- Cr₂Co₄Ga₇ in R-3m, double counting: fixed, bands: r2scan, kelvin: 600: r2SCAN+DMFT at 600 K with a fixed double counting, paramagnetic, with an assumed rate for phonons resistivity at 600 K by DMFT 157 μΩ cm, Seebeck coefficient at 600 K by DMFT 20 μV/K
- Sr3DyMn2O8 in Amm2: PBEsol+DMFT at 600 K, paramagnetic, with an assumed rate for phonons resistivity at 600 K by DMFT 2829 μΩ cm, Seebeck coefficient at 600 K by DMFT 1 μV/K
- CoPt₂ in I4/mmm, double counting: fixed, bands: r2scan, kelvin: 600: r2SCAN+DMFT at 600 K with a fixed double counting, paramagnetic, with an assumed rate for phonons resistivity at 600 K by DMFT 30 μΩ cm
- Ruddlesden–Popper Sr₃V₂O₇ in I4/mmm, double counting: following, bands: r2scan, kelvin: 600: r2SCAN+DMFT at 600 K, paramagnetic, with an assumed rate for phonons (remark: with mostly assumed scattering) resistivity at 600 K by DMFT 150 μΩ cm
- TmFe₆Al₆ in Immm: r2SCAN+DMFT at 600 K with a fixed double counting, paramagnetic, with an assumed rate for phonons resistivity at 600 K by DMFT 133 μΩ cm
- Ti₂Co₃Sn₂ in R3m, double counting: fixed, bands: r2scan, kelvin: 600: r2SCAN+DMFT at 600 K with a fixed double counting, paramagnetic, with an assumed rate for phonons resistivity at 600 K by DMFT 431 μΩ cm
- Fe₃Co₂NiSi₂ in P-4m2: r2SCAN+DMFT at 600 K with a fixed double counting, paramagnetic, with an assumed rate for phonons resistivity at 600 K by DMFT 165 μΩ cm, Seebeck coefficient at 600 K by DMFT -35 μV/K
- 4H-BaRuO3 in P63/mmc, double counting: following, bands: r2scan, kelvin: 600: r2SCAN+DMFT at 600 K, paramagnetic, with an assumed rate for phonons resistivity at 600 K by DMFT 272 μΩ cm
- Ti₅V₄Fe₁₅Si₈ in F-43m, double counting: fixed, bands: r2scan, kelvin: 600: r2SCAN+DMFT at 600 K with a fixed double counting, paramagnetic, with an assumed rate for phonons resistivity at 600 K by DMFT 333 μΩ cm, Seebeck coefficient at 600 K by DMFT -66 μV/K
- MnFeSi₄ in Cmce, double counting: fixed, bands: r2scan, kelvin: 600: r2SCAN+DMFT at 600 K with a fixed double counting, paramagnetic, with an assumed rate for phonons resistivity at 600 K by DMFT 566 μΩ cm
- Tb₂Fe₁₂As₇ in P-6, double counting: fixed, bands: r2scan, kelvin: 600: r2SCAN+DMFT at 600 K with a fixed double counting, paramagnetic, with an assumed rate for phonons resistivity at 600 K by DMFT 198 μΩ cm, paramagnet's Seebeck coefficient at 600 K by DMFT 7 μV/K
- HfMnCo₄Al₂ in P4/mmm, double counting: fixed, bands: r2scan, kelvin: 600: r2SCAN+DMFT at 600 K with a fixed double counting, paramagnetic, with an assumed rate for phonons (remark: with mostly assumed scattering) resistivity at 600 K by DMFT 179 μΩ cm, paramagnet's Seebeck coefficient at 600 K by DMFT -23 μV/K